Calculated properties

Calculations on a 2D sheet of hafnium molybdenum selenide HfMoSe4 with DFT (LDA) yield an electronic DOS in a window of about ±0.2 eV centered on the Fermi energy of 0.536 states/eV per atom. Calculations on HfNb$_{4}$C$_{5}$ (#166) with PET-OMat-S (machine-learned potential) yield a G$_{Hill}$ of 162.1 GPa, a Hill Young's modulus E$_{H}$ of 405.2 GPa, an elastic stiffness coefficient c$_{11}$ of 476.4 GPa, an elastic stiffness coefficient c$_{12}$ of 152.9 GPa, an elastic stiffness coefficient c$_{13}$ of 181.0 GPa and an elastic stiffness coefficient c$_{33}$ of 451.3 GPa. With GFN1-xTB (tight binding), we obtain for Co3NiSi4 (R3) a volume per atom of 11.7 Å³/atom. With DFT (LDA), we obtain for In$_{2}$GaN$_{3}$ (#164) (+2.25% (10$\bar{1}$0) biaxial strain) a calculated E$_{gap}$ of 0.28 eV. With DFT (PBE), we obtain for InGaO$_{3}$ (#8) (uniaxially strained by -2% along [010]) a conduction-band effective mass of 0.18 m₀. With EAM (force field), we obtain for Co$_{2}$AgCu (#187) a lowest zone-centre optic mode frequency (negative when imaginary) of 67.26 cm⁻¹. With SevenNet-l3i5 (machine-learned potential), we obtain for MnFePd$_{6}$ (#225) a polycrystalline longitudinal elastic wave velocity v$_{l}$ of 4.978 km s⁻¹, an aggregate shear-wave velocity V$_{S}$ of 2.536 km s⁻¹ and a Debye temperature from elastic constants of 344.4 K. With PET-OMat-S (machine-learned potential), we obtain for LaPtBi (#216) (cell parameters taken from LuPtBi) (remark: without LO-TO splitting) a highest Γ-point phonon frequency of 163 cm⁻¹. With DFT (PBEsol), we obtain for LaPtNiSi2 (I4mm) a heat of formation of -0.92 eV/atom. Calculations on MgZnHgTe$_{3}$ (#21) with r2SCAN+D3(BJ)-ATM yield a conduction-band effective mass of 0.11 m₀. Experimentally, InP (F-43m) has a band gap of 1.3 eV (300 K). With DFT (PBE), we obtain for InP (#194) a calculated E$_{gap}$ of 0.00 eV. Calculations on Mn$_{4}$Al$_{3}$C$_{2}$ (#123) with DFT (PBE) yield a heat of formation of -0.07 eV/atom. With r2SCAN+rVV10, we obtain for MnFePd3Ni3 (Pmmm) a net spin moment of 1.30 μB/atom. Calculations on L11 CoPt (R-3m) (spins alternating (10-11) planes) with DFT (PBE) (remark: doubtful: it includes the strain energy of another functional's geometry) yield a relative energy (reference: run with ferromagnetic initial moments) of 210.8 meV per Co atom. Calculations on CuAu-ordered GaAlN2 (P-4m2) with DFT (PBE) yield a volume per atom of 11.2 Å³/atom. Calculations on HfGeO4 (I-4m2) with DFT (PBE) yield a heat of formation of -2.44 eV/atom.